trigonal I₂O₃S₂Sn (P3₁21) by r2SCAN+D3(BJ) => energy of formation -0.69 eV/atom
rhombohedral AlAs₃Ga₃Sb (R3m) by N12 => energy of formation -0.25 eV/atom
orthorhombic Ce₂Cl₅O₂ (Cmmm) by MACE-MPA-0 (machine-learned potential) => energy of formation -2.34 eV/atom
trigonal As₄B₃Ga₃Sb₂ (P3m1) by HSE (remark: doubtful: it includes the strain energy of another functional's geometry) => energy of formation 0.08 eV/atom